First-principles data

Compound; Symmetry; System; Method; Remark; Isotropic ¹⁷⁷Hf hyperfine coupling a [MHz]; Axial ¹⁷⁷Hf hyperfine coupling b (A∥ = a + 2b) [MHz]
HfO2; Pca21; interstitial H next to interstitial O, charge 0, spin 1/2, about C1 symmetry, nucleus: Hf with 8 O at 2.09 to 2.58 Å, 2.12 Å from the atom with the most spin; PBEsol on HSE06 geometries; "this charge is never the stable one; the electron may be partly the host's own; the isotropic part lacks core polarization"; -10.7; 0.61
HfSiO4; I41/amd, #141; vacancy–H complex (V(Hf)–H(i)), charge 0, spin 1/2, about C1 symmetry, nucleus: Hf with 8 O at 2.11 to 2.26 Å, 4.59 Å from the atom with the most spin; PBEsol on HSE06 geometries; "this charge is never the stable one; the isotropic part lacks core polarization"; -1.76; -0.08